Computed values

La0.65Si0.35O1.68 glass by hybrid DFT (HSE06) (remark: a learned potential made the glass) => theoretical E_gap (incl. tail states) 5.37 eV
amorphous Si85Al10Mg5 oxide by hybrid DFT (HSE06) (remark: a learned potential made the glass) => theoretical E_gap (incl. tail states) 6.03 eV
La0.65Al0.35Ox glass by DFT (r2SCAN) (remark: a learned potential made the glass) => theoretical E_gap (incl. tail states) 4.01 eV
Si0.45La0.36Al0.19O1.72 glass by hybrid DFT (HSE06) (remark: a learned potential made the glass) => theoretical E_gap (incl. tail states) 5.68 eV